First-principles data

IrCo₇Ti₈ (space group I4/mmm, No. 139), pressure: 8 GPa by PBEsol → magnetic moment per atom 0.31 μB per atom
Pd3Co2 (space group Cmmm) by BEEF-vdW → magnetic moment per atom 0.95 μB per atom
Pt₄Co₃Fe₃ (space group P3m1, No. 156) by PBEsol → magnetic moment per atom 1.41 μB per atom
CrMgRbCsH₆ (space group P3m1, No. 156), spins antiparallel between neighbouring (101̄0) planes by HSE06 → magnetic moment per atom 0.00 μB per atom
MgVN2 (space group P63/mmc) by PBEsol → magnetic moment per atom 0.16 μB per atom
PdPtNi₆ (space group Cm, No. 8) by r2SCAN → magnetic moment per atom 0.70 μB per atom
Pt₂U (space group Cmcm, No. 63) by PBEsol+SOC (remark: doubtful) → magnetic moment per atom 0.23 μB per atom
Sc4HfTaCo6 (space group I4/mmm) by AM05 → magnetic moment per atom 0.20 μB per atom
VBaI₄ (space group P2/m, No. 10), parallel spins by rMS-RPBEl → magnetic moment per atom 0.50 μB per atom
GdO₂ (space group C2/m, No. 12) by r2SCAN → magnetic moment per atom 2.33 μB per atom
NbFeF₆ (space group Fm3̄m, No. 225), spins antiparallel between neighbouring (311) planes by r2SCAN → magnetic moment per atom 0.00 μB per atom
CoAu₅ (space group Cmmm, No. 65) by LDA → magnetic moment per atom 0.27 μB per atom